DFT-PBEsol gives the (010) surface of diaspore (HAlO2) (space group Pnma) (7.1 Å film) a film thickness (nucleus to nucleus) of 6.191 Å and a min. internuclear distance of 1.028 Å.
DFT-PBEsol gives the (0001) facet of t-tellurium (14.0 Å thick) a film thickness (nucleus to nucleus) of 11.29 Å.
DFT-PBE gives the (110) facet of fcc nickel hydride (10.5 Å thick) a film thickness (nucleus to nucleus) of 9.089 Å and a min. internuclear distance of 1.720 Å.
DFT-PBE predicts that the (110) facet of NaCl-type sodium hydride (3.4 Å thick) has a film thickness (nucleus to nucleus) of 1.485 Å and a min. internuclear distance of 2.180 Å.
DFT-PBE predicts that the (001) facet of F₂HNa₃ (space group C2/m, no. 12) (12.7 Å thick) has a film thickness (nucleus to nucleus) of 11.74 Å and a min. internuclear distance of 2.221 Å.
DFT (r2SCAN) gives the (112̄0) facet of CaGaGeH (space group P3m1, no. 156) (8.3 Å thick) a film thickness (nucleus to nucleus) of 8.407 Å and a min. internuclear distance of 1.630 Å.
DFT-PBEsol predicts that the (001) surface of Au (space group I4/mmm) (8.6 Å film) has a film thickness (nucleus to nucleus) of 7.043 Å.
DFT (LDA) gives the (100) facet of CuH₂ (space group P4₂/mnm, no. 136) (6.3 Å thick) a film thickness (nucleus to nucleus) of 5.906 Å and a min. internuclear distance of 1.620 Å.
DFT-PBEsol gives the (100) facet of HInO₂ (space group Pmn2₁, no. 31) (8.2 Å thick) a film thickness (nucleus to nucleus) of 6.828 Å and a min. internuclear distance of 1.067 Å.
DFT-PBEsol gives the (100) facet of hafnium dioxide (HfO₂) (space group P4₂/nmc, no. 137) (3.6 Å thick) a film thickness (nucleus to nucleus) of 1.870 Å.
DFT-PBE gives the (001) facet of cubic rubidium tetrahydroborate (space group F4̄3m, no. 216) (17.4 Å thick) a film thickness (nucleus to nucleus) of 15.49 Å and a min. internuclear distance of 1.231 Å.
DFT-PBE predicts that the (001) facet of aluminum orthophosphate (AlPO₄) (space group P2₁, no. 4) (9.0 Å thick) (remark: doubtful) has a film thickness (nucleus to nucleus) of 7.306 Å.